crystal & symmetry & case & functional & remark & result \\
\hline
C15 YbRh$_2$ & - & Ir$_{Rh}$, 1 out of 16 & SCAN+rVV10 & 4f moments left out & density of states within about 0.4 eV of the Fermi level 0.908 states/eV per atom; spin polarisation near the Fermi level -9.56 %; largest spin moment on one atom 0.192 μB \\
L12 PtNi$_3$(311) surface & Pm$\bar{3}$m & 5.4 Å slab & DFT-HSE06 & - & calculated band gap 0.00 eV \\
Ta$_5$Rh$_4$Pd & P4/mmm & - & vdW-DF-C09 & - & density of states within about 0.2 eV of the Fermi level 0.754 states/eV per atom \\
V$_2$CoGa & P4/mmm & neutral Co$_{Ga}$, 32-atom supercell, referenced to the pure elements & SOGGA11 & - & defect formation energy 0.21 eV \\
FePd$_4$Co$_2$Pt$_2$ & C2/m & - & HISS & - & calculated band gap 0.00 eV \\
ZrMoSi(010) surface & Pnma & 5.2 Å slab & r²SCAN+SOC & - & surface energy 2.66 J/m2 \\
Ca$_5$Pt$_2$(001) surface & C2/c & 3.7 Å slab & DFT-HSE06 & - & calculated band gap 0.00 eV \\
HfSn$_4$S$_3$Se$_7$ & P3m1 & - & rVV10 & - & calculated gap between filled and empty levels 0.200 eV \\
HgIrCl$_6$ & C2 & - & vdW-DF-cx & - & density of states within about 0.2 eV of the Fermi level 0.854 states/eV per atom; largest spin moment on one atom 0.001 μB \\
VO2 & C2/m & - & DFT-HSE06 & - & net moment 0.33 μB/atom \\
MgCd$_2$Hg$_2$Te$_5$(010) surface & Imm2 & 9.2 Å slab & HSE12s & - & electron affinity 3.85 eV \\
LaRu$_2$Sb$_2$ & I4/mmm & - & DFT-PBEsol & - & density of states within about 0.2 eV of the Fermi level 0.513 states/eV per atom; shear modulus (Hill average) 54.98 GPa; Young's modulus (Hill average) 143.5 GPa; elastic constant C11 187.8 GPa; elastic constant C12 105.8 GPa; elastic constant C13 84.43 GPa \\